DFT results

[r2SCAN] tetragonal FeCu5Pt2 intermetallic [I4/mmm] (remark: not the ground state): net spin moment = 0.5 Bohr magnetons per atom
[LDA] cubic Sr6AlFeO2 (strontium aluminum iron oxide) [Fm-3m]: net spin moment = 0.2 Bohr magnetons per atom
[LDA+U] rhombohedral CaCrF6 (calcium chromium fluoride) [R-3]: net spin moment = 0.2 Bohr magnetons per atom
[HSE06] monoclinic MnRh2 intermetallic [C2/m], cell parameters taken from MnPd2: net spin moment = 1.5 Bohr magnetons per atom